First-principles data

crystal & space group & method & theoretical VBM–CBM gap [eV] \\
\hline
Sr$_{3}$Ca$_{3}$Pt$_{3}$Ag$_{2}$Au & C2 & HSE06 & 0.00 \\